Calculated properties

Hf5ZrN6 (space group P2/m), [010] axis strained by +1%, remaining dimensions unchanged / DFT-r2SCAN / average nearest-neighbor distance 2.246 angstrom / minimum first-shell distance around N 2.225 angstrom / distance from N to its farthest first-shell neighbor 2.322 angstrom
Mn2InB2 (space group Cmmm), with the lattice vectors of Mn2AlB2 / DFT-PBEsol / average nearest-neighbor distance 1.956 angstrom / mean distance between the indium site and the 2 closest atoms 2.299 angstrom
InScAl2O6 (space group P21/c), +1% biaxial strain in the (001) plane, other dimensions held / DFT-PBE / average nearest-neighbor distance 1.856 angstrom / minimum first-shell distance around O 1.785 angstrom / distance from O to its farthest first-shell neighbor 1.857 angstrom
Ti3NbC4 (space group R-3m), on the lattice of Zr3NbC4 / DFT-PBE / average nearest-neighbor distance 2.313 angstrom / mean distance between the titanium site and the 6 closest atoms 2.325 angstrom
NbWSe4, ultrathin sheet, ε_biax = +1% in plane / DFT-PBE / average nearest-neighbor distance 2.568 angstrom / height difference Δz between the highest and lowest atoms 3.383 angstrom / minimum first-shell distance around W 2.553 angstrom / distance from W to its farthest first-shell neighbor 2.578 angstrom
tungsten sulfide selenide, ultrathin sheet, uniaxial Δa/a0 = +1.5%, with a the shortest lattice vector / DFT-PBE / average nearest-neighbor distance 2.461 angstrom / height difference Δz between the highest and lowest atoms 3.453 angstrom / minimum first-shell distance around W 2.412 angstrom / distance from W to its farthest first-shell neighbor 2.570 angstrom / in-plane lateral strain -0.294 %
GeBiSbS4, ultrathin sheet / DFT-PBEsol / average nearest-neighbor distance 2.656 angstrom / height difference Δz between the highest and lowest atoms 9.881 angstrom / a-axis lattice constant 3.855 angstrom / average first-shell bond length around the S site 2.780 angstrom
Fe2PdNiB2 (space group Cm), strained +6.75% in shear between [100] and [010] / DFT-PBEsol / average nearest-neighbor distance 2.086 angstrom / minimum first-shell distance around Ni 2.050 angstrom / distance from Ni to its farthest first-shell neighbor 2.146 angstrom
YSc2InN4 (space group Pmm2), biaxially strained by +2% in the (001) plane, cell otherwise fixed / DFT-PBEsol / average nearest-neighbor distance 2.290 angstrom / minimum first-shell distance around Y 2.364 angstrom / distance from Y to its farthest first-shell neighbor 2.405 angstrom
Si4GeSn3 (space group P2), +1.5% shear strain between [001] and [010] / DFT-PBEsol / average nearest-neighbor distance 2.477 angstrom / minimum first-shell distance around Si 2.403 angstrom / distance from Si to its farthest first-shell neighbor 2.598 angstrom
RuRh (space group P3m1), with the lattice vectors of RuCo / DFT-PBEsol / average nearest-neighbor distance 2.507 angstrom / mean distance between the rhodium site and the 12 closest atoms 2.571 angstrom
HgZn5S4Se2 (space group Cm), +1.5% biaxial strain in the (001) plane, other dimensions held / DFT-r2SCAN / average nearest-neighbor distance 2.397 angstrom / minimum first-shell distance around Hg 2.544 angstrom / distance from Hg to its farthest first-shell neighbor 2.644 angstrom
ordered AlP0.25As0.75 (space group Pc), with the lattice vectors of Ga4PAs3 / DFT-PBEsol / average nearest-neighbor distance 2.404 angstrom / mean distance between the aluminum site and the 4 closest atoms 2.427 angstrom
Sn2Ge5Si5 (space group P1), strained +2.25% in shear between [010] and [001] / DFT-r2SCAN / average nearest-neighbor distance 2.443 angstrom / minimum first-shell distance around Ge 2.402 angstrom / distance from Ge to its farthest first-shell neighbor 2.571 angstrom
phosphorus(III) iodide (space group R-3), P = 2 GPa / r²SCAN+D3(BJ) (remark: doubtful) / average nearest-neighbor distance 2.508 angstrom / minimum first-shell distance around I 2.508 angstrom / distance from I to its farthest first-shell neighbor 2.508 angstrom
GaS, sheet, +1% uniaxial strain in its plane, at right angles to a shortest lattice vector, other dimensions held / DFT-PBE / average nearest-neighbor distance 2.375 angstrom / height difference Δz between the highest and lowest atoms 4.653 angstrom / minimum first-shell distance around Ga 2.375 angstrom / distance from Ga to its farthest first-shell neighbor 2.480 angstrom
W2MoO9 (space group Cmmm), [010] axis strained by +2%, remaining dimensions unchanged / DFT-PBEsol / average nearest-neighbor distance 1.908 angstrom / minimum first-shell distance around O 1.901 angstrom / distance from O to its farthest first-shell neighbor 1.929 angstrom
gamma-tungstia, [100] axis strained by +2%, remaining dimensions unchanged / DFT-PBE / average nearest-neighbor distance 1.822 angstrom / minimum first-shell distance around O 1.791 angstrom / distance from O to its farthest first-shell neighbor 1.915 angstrom
TiSiC2 (space group R3m), +1.6% uniaxial strain along [11-20], other dimensions held / DFT-PBEsol / average nearest-neighbor distance 1.932 angstrom / minimum first-shell distance around C 1.905 angstrom / distance from C to its farthest first-shell neighbor 2.073 angstrom
rhombohedral perovskite cesium tribromogermanate, strained +2.25% in shear between [0001] and [11-20] / DFT-PBEsol / average nearest-neighbor distance 2.866 angstrom / minimum first-shell distance around Ge 2.599 angstrom / distance from Ge to its farthest first-shell neighbor 2.945 angstrom
La2Pd4Ga3Al3 (space group P6/mmm), biaxially strained by +2% in the (10-10) plane, cell otherwise fixed / DFT-PBEsol / average nearest-neighbor distance 2.730 angstrom / minimum first-shell distance around Al 2.606 angstrom / distance from Al to its farthest first-shell neighbor 2.770 angstrom
CuPt-ordered InAs0.5Sb0.5, biaxially strained by +1% in the (10-10) plane, cell otherwise fixed / DFT-PBEsol / average nearest-neighbor distance 2.702 angstrom / minimum first-shell distance around In 2.656 angstrom / distance from In to its farthest first-shell neighbor 2.847 angstrom
InGaAsBi (space group Pmm2), biaxially strained by +2.4% in the (100) plane, cell otherwise fixed / DFT-PBE / average nearest-neighbor distance 2.700 angstrom / minimum first-shell distance around As 2.614 angstrom / distance from As to its farthest first-shell neighbor 2.758 angstrom
wurtzite indium monoantimonide, strained +2.25% in shear between [1-100] and [11-20] / DFT (LDA) / average nearest-neighbor distance 2.782 angstrom / minimum first-shell distance around In 2.782 angstrom / distance from In to its farthest first-shell neighbor 2.796 angstrom
Al5InTe3Se3, sheet, +1% biaxial strain in its plane / DFT-r2SCAN / average nearest-neighbor distance 2.545 angstrom / height difference Δz between the highest and lowest atoms 5.188 angstrom / minimum first-shell distance around Te 2.651 angstrom / distance from Te to its farthest first-shell neighbor 2.694 angstrom
alpha-disodium disulfide, biaxially strained by +2% in the (0001) plane, cell otherwise fixed / DFT-PBE / average nearest-neighbor distance 2.546 angstrom / minimum first-shell distance around Na 2.905 angstrom / distance from Na to its farthest first-shell neighbor 2.999 angstrom
cupric selenide (space group P4/nmm), biaxially strained by +2.4% in the (001) plane, cell otherwise fixed / PBE+D3(BJ) / average nearest-neighbor distance 2.433 angstrom / minimum first-shell distance around Cu 2.433 angstrom / distance from Cu to its farthest first-shell neighbor 2.686 angstrom
rammelsbergite (NiAs2) (space group Pnnm), +1.6% biaxial strain in the (001) plane, other dimensions held / DFT-r2SCAN / average nearest-neighbor distance 2.382 angstrom / minimum first-shell distance around As 2.382 angstrom / distance from As to its farthest first-shell neighbor 2.477 angstrom
HfTi2V2N5 (space group R3m), with the lattice vectors of HfTi2Nb2N5 / DFT-PBE / average nearest-neighbor distance 2.179 angstrom / mean distance between the vanadium site and the 6 closest atoms 2.159 angstrom
Ga2B2N3As (space group Pmm2), on the lattice of Al2B2N3As / DFT-PBE / average nearest-neighbor distance 1.769 angstrom / average first-shell bond length around the Ga site 1.911 angstrom
rutile tin(IV) oxide, biaxially strained by +2% in the (001) plane, cell otherwise fixed / DFT-PBEsol / average nearest-neighbor distance 2.080 angstrom / minimum first-shell distance around O 2.080 angstrom / distance from O to its farthest first-shell neighbor 2.109 angstrom
CuAu-ordered GaP0.5As0.5 (space group P-4m2), [001] axis strained by +1%, remaining dimensions unchanged / DFT-PBEsol / average nearest-neighbor distance 2.395 angstrom / minimum first-shell distance around Ga 2.381 angstrom / distance from Ga to its farthest first-shell neighbor 2.440 angstrom